When CdSnGeBr6 [P-31c] is calculated with r2SCAN+rVV10, the volume is 30.8 Å³/atom. We ran r2SCAN+rVV10 on La8GeSe3S4 [R-3m, #166] and found that its Bader partial charge averaged over La sites is 1.57 e, its Bader partial charge averaged over Ge sites is -1.91 e, its Bader partial charge averaged over Se sites is -1.46 e and its Bader partial charge averaged over S sites is -1.57 e. We ran r²SCAN on RaCm2F8 [C2/m, #12] and found that its ΔE_hull is 8 meV/atom, its cohesive energy of the solid is 5.69 eV atom⁻¹, its calculated density is 8.40 g cm⁻³, its total moment μ_tot is 0.00 μB per formula unit and its SOC-corrected formation energy is -4.207 eV atom⁻¹. When Hf5Co4Pt [P4/mmm, #123] is calculated with r²SCAN, the volume is 16.4 Å³/atom.